orthorhombic intermetallic BaPtIn2 in Cmcm
functional: r2SCAN meta-GGA
K0: 51 GPa

LaReO4(CO3) in P21/c, (001) surface
functional: r2SCAN+rVV10
ionisation energy: 8.90 eV

tetragonal GaGe2As in I-42d, face: (0 0 1)
functional: a learned potential, on slabs that it relaxed and DFT didn't
average surface energy of the equilibrium crystal shape from slabs relaxed with a machine-learned potential rather than DFT: 0.91 J/m^2
relative area of the predominant {hkl} family on the equilibrium crystal shape (ECS), from MLIP-optimized slabs without DFT reoptimization: 49 %
equilibrium morphology flatness from MLFF-optimised slabs without DFT re-optimisation: 1.02
elongation of the equilibrium crystal shape from slabs relaxed with a machine-learned potential rather than DFT: 1
Wulff shape sphericity (MLIP-relaxed slabs, no DFT relaxation): 0.95
{001} contribution to the surface area of the equilibrium crystal shape (ECS), from slabs optimized with an ML potential rather than DFT: 3 %

orthorhombic platinum germanide Pt11Ge6 in C222, (041) facet
functional: r2SCAN meta-GGA
specific surface energy: 1.17 J/m^2

cubic Pd6In2BH in Fm-3m
functional: r2SCAN meta-GGA
mass density: 10.49 g/cm3
E_coh: 4.25 eV/atom
N(EF): 0.482 per eV per atom

tetragonal ordered K2Te0.5Se0.5 in P4/mmm
functional: r2SCAN+rVV10
volume per atom: 40.7 Å^3/atom

monoclinic Ba5Ru8O24(O2)2 in C2/m
functional: r2SCAN meta-GGA
formation energy: -1.60 eV/atom

hexagonal magnesium cadmium sulfide Mg3Cd4S7 in P6_3
functional: r2SCAN meta-GGA
net magnetic moment μ: 0.00 Bohr magnetons per atom